DFT results

* tetragonal Bi2Sr3BaS in I4mm, tetragonal: SOGGA (remark: doubtful: the cell and its end members may not have kept one structure) Sr4Bi2S–Ba4Bi2S mixing energy (I4/mmm endmembers as reference) -37.48 meV/atom
* orthorhombic Bi2SrBa3S in Immm, orthorhombic: DFT (r2SCAN) (remark: doubtful: the cell and its end members may not have kept one structure) Sr4Bi2S–Ba4Bi2S mixing energy (I4/mmm endmembers as reference) -30.04 meV/atom
* tetragonal Bi2Sr2Ba2S in I4/mmm, tetragonal: DFT (r2SCAN) (remark: doubtful: the cell and its end members may not have kept one structure) Sr4Bi2S–Ba4Bi2S mixing energy (I4/mmm endmembers as reference) -79.94 meV/atom